Calculated properties

According to r²SCAN, VFe9Al2 (P4/mmm) has a spectral extent of optical hyperbolicity of 0.00 eV and a mean ε2 over 800–2500 nm (interband only, no Drude term) of 52.
According to r²SCAN, VCo5 (Cmmm) has a spectral extent of optical hyperbolicity of 0.00 eV and a mean ε2 over 800–2500 nm (interband only, no Drude term) of 48.